{"formula": "hexagonal 2H-MoSe₂ (P63/mmc) with Mo sites 4.17% occupied by V (6.7×10²⁰ dopants/cm³)", "case": "layered bulk, neutral dopants in a periodic supercell, undoped r2SCAN+rVV10 lattice parameters, without SOC", "xc": "HSE06 on r²SCAN+rVV10 geometries", "remark": "not checked against measurements", "host-core-aligned shift of the valence band maximum (VBM) with doping [eV]": 0.113, "spectral weight retained by the valence band edge [%]": 96, "percentage contribution of vanadium to the valence band maximum (VBM) [%]": 5.4, "doping-induced conduction band edge shift (aligned at the host cores) [eV]": 0.042, "Bloch character retained by the conduction band edge [%]": 99, "CBM weight on V [%]": 1.3}
{"formula": "TaC", "sg": "Fm-3m", "case": "dissolved Rh, rich limits set by the pure elements or spontaneous vacancies, ignoring other compounds", "xc": "optB86b-vdW on r²SCAN geometries", "remark": "the same calculation in r2SCAN missed its lab check", "equilibrium activation energy for diffusion by the Ta vacancy mechanism, relative to its most stable site (Ta-rich limit) [eV]": 7.46, "activation energy for C-vacancy-mediated diffusion at equilibrium under Ta-rich conditions, referenced to the most stable site [eV]": 3.38, "activation energy for Ta-vacancy-mediated diffusion at equilibrium under C-rich conditions, referenced to the most stable site [eV]": 6.86, "equilibrium activation energy for diffusion by the C vacancy mechanism, relative to its most stable site (C-rich limit) [eV]": 5.17}